First-principles data

crystal; symmetry; method; result
orthorhombic SrZn2GaAl; Imm2, no. 44; r2SCAN; enthalpy of formation -0.37 eV/atom
monoclinic Ti2NiSi2; C2/m, no. 12; r2SCAN; "distance between the nearest nickel and silicon atoms 2.21 Å; distance between the nearest titanium and silicon atoms 2.55 Å"
monoclinic GdCrRuO6; Cc, no. 9; r2SCAN+U; "hole mass 14° off the c-axis 3.2 m_0; hole eff. mass (14° from bc-plane normal) 4.0 m_0; mh* along b 28 m_0"
triclinic C30H38N6O2; P-1, no. 2; HSE06; calculated bandgap energy 1.66 eV